Calculated properties

According to HISS, the (101) facet of PdS (#131) (d$_{slab}$ = 9.1 Å) has a calculated minimum vertical band gap of 1.820 eV. Experiment gives PdS (P42/m) a band gap of 1.6 eV (approximate, n-type).
According to HSEsol+SOC, Rb$_{2}$TeCl$_{2}$Br$_{4}$ (#87) has a calculated minimum vertical band gap of 2.865 eV and a harmonic mean of the directional hole effective masses of 1.331 mₑ.
According to LDA+U, the (0001) facet of V$_{2}$Mg$_{3}$O$_{8}$ (#166) (d$_{slab}$ = 4.6 Å) has a calculated minimum vertical band gap of 0.575 eV. In experiments on bulk V2Mg3O8 (Cmce), the optical gap is 3.85 eV (fundamental absorption boundary, optical absorption).
According to HISS, CrCu$_{2}$S$_{4}$ (#111) has a calculated minimum vertical band gap of 1.540 eV.
According to HISS, Al$_{3}$In$_{2}$P$_{4}$Sb (#8) has a calculated minimum vertical band gap of 2.352 eV.
According to GAM, RbCl$_{2}$F (#8) has a calculated minimum vertical band gap of 3.023 eV.
At the HISS level, the (11$\bar{2}$0) facet of ScKS$_{2}$ (#166) (d$_{slab}$ = 9.5 Å) shows a calculated minimum vertical band gap of 3.231 eV.
According to HSE06, the (100) facet of Al$_{3}$Ga$_{2}$P$_{5}$ (#5) (d$_{slab}$ = 4.3 Å) has a calculated minimum vertical band gap of 1.742 eV.
According to HISS, the (100) facet of Ca$_{2}$SrBaSb$_{2}$O (#107) (d$_{slab}$ = 9.6 Å) has a calculated minimum vertical band gap of 0.705 eV.
At the HSE06+D3 level, a sheet of SiS (Cmc21) (2 layers) shows a calculated minimum vertical band gap of 0.979 eV.
According to HSE06, the (11$\bar{2}$0) facet of Al$_{3}$GaN$_{3}$As (#156) (d$_{slab}$ = 6.5 Å) has a calculated minimum vertical band gap of 1.583 eV.
At the r2SCAN level, the (11$\bar{2}$0) facet of Al$_{2}$In$_{3}$P$_{4}$Sb (#160) (d$_{slab}$ = 6.2 Å) shows a calculated minimum vertical band gap of 0.652 eV.